Simulation summary

C15 HfCo2 by optB86b-vdW -> spin moment of Hf 0.07 μB, spin moment of Co 0.41 μB
C14 HfMn2 (space group P63/mmc) by MS2 -> spin moment of Hf 0.07 μB, spin moment of Mn 1.98 μB
CsCl-type HfCo by r2SCAN+D4 -> spin moment of Hf 0.18 μB, spin moment of Co 1.43 μB
C15 HfZn2 by revTPSS -> spin moment of Hf 0.32 μB